We ran HSE06 hybrid DFT on SnZnSeTe in P63mc and found that its computed energy gap is 1.01 eV.
When MgCu2SiSe4 in Pmn21 is calculated with HSE06 hybrid DFT, the ΔE$_{f}$ is -0.69 eV atom⁻¹.
We ran DFT (PBEsol) on Ca$_{4}$Sn$_{2}$Te$_{3}$Se$_{3}$ in No. 12 (remark: doubtful: it relaxed to a cell whose proportions differ from the given one's by over 8%) and found that its electron band mass is 0.26 m_0.
When Y$_{6}$Sb$_{3}$Te$_{2}$Se in No. 12 is calculated with LDA (VWN), the electronic DOS in a window of about ±0.4 eV centered on the Fermi energy is 0.409 states/eV per atom.
When InGaNBi in P3m1 is calculated with PET-OMAD-S (machine-learned potential), the elastic stiffness c11 is 96.96 GPa, the elastic stiffness c12 is 55.12 GPa, the elastic stiffness c13 is 25.29 GPa, the elastic stiffness c33 is 91.80 GPa and the elastic stiffness c44 is 0.08 GPa.
When AsSCl in No. 186 is calculated with r²SCAN+D3(BJ) (remark: without LO-TO splitting), the highest phonon wavenumber at q = 0 (without LO–TO splitting) is 358 1/cm.
When BaPtZn in No. 194 (uniaxial strain ε = +1% along [11$\bar{2}$0]) is calculated with r2SCAN meta-GGA, the unit-cell parameter a is 4.424 Å, the cell parameter along the c axis is 9.169 Å, the ρ$_{calc}$ is 8.431 g cm⁻³, the ⟨d$_{NN}$⟩ is 2.844 Å, the shortest bond length from Pt to its first coordination sphere is 2.562 Å and the longest center-to-vertex distance in the Pt coordination polyhedron is 2.567 Å.
When MgZnHg$_{4}$Se$_{4}$Te$_{2}$ in No. 8 is calculated with SevenNet-l3i5 (machine-learned potential), the average volume per atom is 31.0 Å^3/atom.
We ran PET-MAD-S 1.6 (machine-learned potential) on C54 RuAl$_{2}$ (at 3 GPa) and found that its average volume per atom is 13.5 Å^3/atom.
When YLuO$_{2}$H$_{2}$ in No. 115 is calculated with DD-RSH-CAM, the computed energy gap is 5.93 eV.
When Al3GaP2Sb2 in Pm is calculated with r2SCAN meta-GGA, the ΔE$_{f}$ is -0.42 eV atom⁻¹.
When CdZnSeTe in No. 156 (ε$_{biax}$ = -4.5% in the (0001) plane, all other strains zero) is calculated with DFT (PBEsol) (remark: doubtful: the gap is so narrow that the bands may be crossed or inverted), the computed energy gap is 0.10 eV.